DFT results

PBEsol ΔSCF on r²SCAN+rVV10 geometries run on bare Cu(111), surface Cu atom (bonded to 9 Cu, and to In of the adsorbate; level with the adsorbate-free surface's top heavy atom; one of 3 alike) beside reacted (3-dimethylaminopropyl)dimethylindium (split into C6H15InN (on Cu) and CH3 (on Cu)), coverage 1.14 per nm² (remark: its lab check passed, but had no case like this; other products may be lower) finished: core-level Cu 2p3/2 binding energy (from the Fermi level, calibrated to one measured line) = 932.72 eV, core-level Cu 2p3/2 binding-energy shift (relative to the substrate's own line) = -0.09 eV